Calculated properties

gaseous AgS⁺, triplet, cation of: silver monosulfide
functional: PBE0-D3(BJ)//ωB97X-D3(BJ)
remark: the singlet is spin-contaminated, so the true gap is probably about twice this
singlet–triplet electronic energy gap (ES − ET): 0.40 eV

gaseous WCl2Br3⁻, triplet, anion of: tribromodichlorotungsten
functional: B2GP-PLYP-D3(BJ)//ωB97X-D3(BJ)
remark: the singlet is spin-contaminated, so the true gap is probably about twice this
singlet–triplet electronic energy gap (ES − ET): 0.33 eV

gaseous ZrMeCl, name: chloro(methyl)zirconium
functional: ωB97M-V//ωB97X-D3(BJ)
remark: the singlet is spin-contaminated, so the true gap may differ much; a ground state's spin is unsure
singlet–triplet electronic energy gap (ES − ET): 0.05 eV

gaseous Si(NC4H8)⁻, triplet, anion of: (pyrrolidino)silicon
functional: B2GP-PLYP-D3(BJ)//ωB97X-D3(BJ)
remark: the singlet is spin-contaminated, so the true gap may differ much; a ground state's spin is unsure
singlet–triplet electronic energy gap (ES − ET): 0.12 eV

gaseous Si(NCO)⁻, triplet, anion of: (isocyanato)silicon
functional: r2SCAN-D4//ωB97X-D3(BJ)
remark: the singlet is spin-contaminated, so the true gap is probably about twice this
singlet–triplet electronic energy gap (ES − ET): 0.18 eV

gaseous Rh(NMe2), name: (dimethylamido)rhodium
functional: r2SCAN-D4//ωB97X-D3(BJ)
remark: the singlet is spin-contaminated, so the true gap is probably about twice this
singlet–triplet electronic energy gap (ES − ET): 0.19 eV

gaseous RhBr(CO), name: bromo(carbonyl)rhodium
functional: PBE0-D3(BJ)//ωB97X-D3(BJ)
remark: the singlet is spin-contaminated, so the true gap may differ much
singlet–triplet electronic energy gap (ES − ET): 0.20 eV

gaseous RuClBr2⁺, triplet, cation of: dibromochlororuthenium
functional: ωB97M-V//ωB97X-D3(BJ)
remark: the singlet is spin-contaminated, so the true gap is probably about twice this; a ground state's spin is unsure
singlet–triplet electronic energy gap (ES − ET): 0.33 eV

gaseous FeCp(CO)2⁺, triplet, cation of: dicarbonyl(cyclopentadienyl)iron
functional: PBE0-D3(BJ)//ωB97X-D3(BJ)
remark: the singlet is spin-contaminated, so the true gap may differ much
singlet–triplet electronic energy gap (ES − ET): 0.34 eV

gaseous RuCl3⁺, triplet, cation of: ruthenium trichloride
functional: B2GP-PLYP-D3(BJ)//ωB97X-D3(BJ)
remark: the singlet is spin-contaminated, so the true gap is probably about twice this
singlet–triplet electronic energy gap (ES − ET): 0.40 eV

gaseous Ir(N2)⁺, triplet, cation of: (dinitrogen)iridium
functional: B2GP-PLYP-D3(BJ)//ωB97X-D3(BJ)
remark: the singlet is spin-contaminated, so the true gap is probably about twice this
singlet–triplet electronic energy gap (ES − ET): 0.26 eV

gaseous Bi(OtBu), name: (tert-butoxo)bismuth
functional: PBE0-D3(BJ)//ωB97X-D3(BJ)
remark: the singlet is spin-contaminated, so the true gap is probably about twice this
singlet–triplet electronic energy gap (ES − ET): 0.29 eV

gaseous Nb(NEt2)2⁻, triplet, anion of: bis(diethylamido)niobium
functional: PBE0-D3(BJ)//ωB97X-D3(BJ)
remark: the singlet is spin-contaminated, so the true gap is probably about twice this
singlet–triplet electronic energy gap (ES − ET): 0.29 eV

gaseous WCp⁻, triplet, anion of: (cyclopentadienyl)tungsten
functional: ωB97M-V//ωB97X-D3(BJ)
remark: the singlet is spin-contaminated, so the true gap is probably about twice this; a ground state's spin is unsure
singlet–triplet electronic energy gap (ES − ET): 0.17 eV

gaseous Se(CF3)⁺, triplet, cation of: (trifluoromethyl)selenium
functional: r2SCAN-D4//ωB97X-D3(BJ)
remark: the singlet is spin-contaminated, so the true gap is probably about twice this
singlet–triplet electronic energy gap (ES − ET): 0.38 eV

gaseous ZrH2F⁻, triplet, anion of: fluorodihydridozirconium
functional: r2SCAN-D4//ωB97X-D3(BJ)
remark: the singlet is spin-contaminated, so the true gap may differ much; a ground state's spin is unsure
singlet–triplet electronic energy gap (ES − ET): -0.01 eV

gaseous Ir(cod)⁻, triplet, anion of: (1,5-cyclooctadiene)iridium
functional: r2SCAN-D4//ωB97X-D3(BJ)
singlet–triplet electronic energy gap (ES − ET): 0.30 eV

gaseous W(NO)⁻, triplet, anion of: nitrosyltungsten
functional: r2SCAN-D4//ωB97X-D3(BJ)
remark: the singlet is spin-contaminated, so the true gap is probably about twice this; a ground state's spin is unsure
singlet–triplet electronic energy gap (ES − ET): 0.15 eV

gaseous NiCp⁻, triplet, anion of: (cyclopentadienyl)nickel
functional: PBE0-D3(BJ)//ωB97X-D3(BJ)
remark: the singlet is spin-contaminated, so the true gap is probably about twice this; a ground state's spin is unsure
singlet–triplet electronic energy gap (ES − ET): 0.12 eV

gaseous W(O)Me2, name: dimethyloxotungsten
functional: PBE0-D3(BJ)//ωB97X-D3(BJ)
remark: a ground state's spin is unsure
singlet–triplet electronic energy gap (ES − ET): 0.20 eV

gaseous FeI2(CO)3, name: tricarbonyldiiodoiron
functional: PBE0-D3(BJ)//ωB97X-D3(BJ)
remark: a ground state's spin is unsure
singlet–triplet electronic energy gap (ES − ET): 0.08 eV
electronic energy of the quintet relative to the triplet: 0.27 eV

gaseous MoCl(CO)3⁺, triplet, cation of: tricarbonylchloromolybdenum
functional: r2SCAN-D4//ωB97X-D3(BJ)
singlet–triplet electronic energy gap (ES − ET): 0.19 eV
electronic energy of the quintet relative to the triplet: 0.62 eV

gaseous MoCl2Br3⁻, triplet, anion of: tribromodichloromolybdenum
functional: PBE0-D3(BJ)//ωB97X-D3(BJ)
remark: the singlet is spin-contaminated, so the true gap is probably about twice this
singlet–triplet electronic energy gap (ES − ET): 0.35 eV

gaseous SeOCl⁻, triplet, anion of: chlorooxoselenium
functional: PBE0-D3(BJ)//ωB97X-D3(BJ)
remark: a ground state's spin is unsure
singlet–triplet electronic energy gap (ES − ET): 0.07 eV

gaseous Ir(NH2)2⁺, triplet, cation of: diamidoiridium
functional: r2SCAN-D4//ωB97X-D3(BJ)
remark: the singlet is spin-contaminated, so the true gap is probably about twice this; a ground state's spin is unsure
singlet–triplet electronic energy gap (ES − ET): 0.12 eV

gaseous IrBr4⁻, triplet, anion of: iridium tetrabromide
functional: ωB97M-V//ωB97X-D3(BJ)
remark: the singlet is spin-contaminated, so the true gap is probably about twice this
singlet–triplet electronic energy gap (ES − ET): 0.28 eV

gaseous TiBr3⁻, triplet, anion of: titanium tribromide
functional: r2SCAN-D4//ωB97X-D3(BJ)
remark: the singlet is spin-contaminated, so the true gap is probably about twice this
singlet–triplet electronic energy gap (ES − ET): 0.30 eV

gaseous IrBr2⁻, triplet, anion of: iridium dibromide
functional: PBE0-D3(BJ)//ωB97X-D3(BJ)
remark: the singlet is spin-contaminated, so the true gap is probably about twice this
singlet–triplet electronic energy gap (ES − ET): 0.39 eV

gaseous TiMe⁺, triplet, cation of: methyltitanium
functional: ωB97M-V//ωB97X-D3(BJ)
remark: the singlet is spin-contaminated, so the true gap is probably about twice this
singlet–triplet electronic energy gap (ES − ET): 0.45 eV

gaseous MoF2(NH2)⁺, triplet, cation of: amidodifluoromolybdenum
functional: ωB97M-V//ωB97X-D3(BJ)
remark: the singlet is spin-contaminated, so the true gap is probably about twice this
singlet–triplet electronic energy gap (ES − ET): 0.27 eV

gaseous SiH3OO⁺, triplet, cation of: silylperoxyl radical
functional: B2GP-PLYP-D3(BJ)//ωB97X-D3(BJ)
remark: the singlet is spin-contaminated, so the true gap is probably about twice this; the ion is at best metastable
singlet–triplet electronic energy gap (ES − ET): 0.44 eV

gaseous TiCl(NMe2), name: chloro(dimethylamido)titanium
functional: PBE0-D3(BJ)//ωB97X-D3(BJ)
remark: the singlet is spin-contaminated, so the true gap is probably about twice this
singlet–triplet electronic energy gap (ES − ET): 0.37 eV